Simulation summary

HSE06 with spin–orbit coupling gives electrons in InGa7Sb8 (F-43m) a S (300 K, doping 1e+18 cm⁻³) of -110 μV K⁻¹, a S (300 K, doping 1e+19 cm⁻³) of -53 μV K⁻¹ and a S (300 K, doping 1e+20 cm⁻³) of -74 μV K⁻¹.
DFT-r2SCAN gives SrIn$_4$ (I4/mmm) (remark: has imaginary modes) a largest imaginary phonon frequency of -21 1/cm and a largest phonon frequency in the Brillouin zone of 183 1/cm.
DFT-r2SCAN predicts that Ba$_2$CaWO$_6$ (C2/m) (at T = 300 K) has a median MFP of heat-carrying phonons of 1.5 nm, a median v$_g$ of heat-carrying phonons of 1.9 km s⁻¹ and a thermal-conductivity-weighted median phonon lifetime of 0.82 ps.
r2SCAN+rVV10 gives SrBiS$_2$F (P4/nmm) (remark: has imaginary modes; without LO-TO splitting) a top zone-centre optical mode of 381 1/cm.
DFT-r2SCAN predicts that C16 Zr$_2$Ni has a dω/dP of the highest-frequency phonon of 5.3 cm-1/GPa, a −d ln ω$_{max}$/d ln V of 3.13, a lowest mode Grüneisen parameter γ$_i$, excluding modes below 50 cm-1 of 0.4 and a volumetric elastic modulus of 121 GPa. Experimentally, Zr2Ni (I4/mcm) has a bulk modulus of 119 GPa (CuAl2 type (C16), extrapolated to 0 K).
DFT-r2SCAN predicts that ThCr2Si2-type BaNi$_2$As$_2$ has an E$_f$ of -0.75 eV/atom.
DFT-r2SCAN predicts that 1:2 ordered perovskite Ba$_3$MgNb$_2$O$_9$ has an average LO phonon energy of 71 meV.
r2SCAN with spin–orbit coupling predicts that free holes in magnesite (MgCO$_3$) has a S (900 K, doping 1e+18 cm⁻³) of 908 μV K⁻¹, a S (900 K, doping 1e+19 cm⁻³) of 710 μV K⁻¹, a S (900 K, doping 1e+20 cm⁻³) of 512 μV K⁻¹ and a S (900 K, doping 1e+21 cm⁻³) of 312 μV K⁻¹.
DFT-r2SCAN predicts that Ba$_2$Sc$_2$(B$_2$O$_5$)(BO$_3$)$_2$ (C2/c) has a Ba-projected mean phonon frequency of 94 1/cm, a Sc-projected mean phonon frequency of 285 1/cm, a B-projected mean phonon frequency of 894 1/cm and an O-projected mean phonon frequency of 480 1/cm.
r2SCAN+rVV10 gives Ag2MnAlSe4 (I-4) (for T = 300 K) a cutoff frequency for 50% of the phonon heat transport in 100 nm grains of 28 1/cm and a cutoff frequency for 90% of the phonon heat transport in 100 nm grains of 93 1/cm.
r2SCAN with spin–orbit coupling gives MgGa$_2$SiAs$_4$ (I-42m) a σ$_a$/τ (undoped, 600 K) of 7.9e-05 ×10¹⁸ per Ω m s, a σ$_a$/τ (undoped, 900 K) of 0.0067 ×10¹⁸ per Ω m s, a σ$_c$/τ (undoped, 600 K) of 7e-05 ×10¹⁸ per Ω m s and a σ$_c$/τ (undoped, 900 K) of 0.0059 ×10¹⁸ per Ω m s.
r2SCAN with spin–orbit coupling predicts that holes in C9H9Br2CuN2 (C2/m) (remark: The undoped crystal's own electrons and holes change the coefficient by 10 μV/K or more up to 10¹⁹ per cm³ at 300 K, up to 10²¹ at 600 K and up to 10²¹ at 900 K, and the second set's often at heavier doping and lower temperature too. Those values, of which some even have their sign reversed, hang on the gap, and on giving electrons and holes the same relaxation time. r2SCAN usually makes a gap too narrow. HSE06 gives these bands a gap of 1.19 eV; The holes are so heavy that they may hop rather than move in bands, which the calculation assumes) has a S (600 K, doping 1e+18 cm⁻³) of -158 μV K⁻¹, a S (600 K, doping 1e+19 cm⁻³) of -146 μV K⁻¹, a S (600 K, doping 1e+20 cm⁻³) of -9 μV K⁻¹ and a S (600 K, doping 1e+21 cm⁻³) of 190 μV K⁻¹.